Calculated properties

a mean-field microkinetic model on optB88-vdW//rev-vdW-DF2 (worse than guessing on published processes) gives Ti(C₆H₆)₂/Si₂H₆ thermal ALD of TiSi₂ on Si/Ti-terminated C54-TiSi₂(131) (a < b < c axes) (doses: 10 Pa for 2 s then 100 Pa for 10 s, with 5 s purges) (remark: this model missed its lab check; the model has no sink for the precursor's carbon, so any that stays limits growth; saturation is unsure, as dense layers rebuild the surface; no growth of TiSi2, with solid SiC favoured; that may be false, as this functional puts deposition too far uphill; the lack of growth may be false, as a ligand can't leave in the model) a net Si growth per cycle (100 °C) of 0.00 atoms/nm² and a net Ti growth per cycle (100 °C) of 0.00 atoms/nm².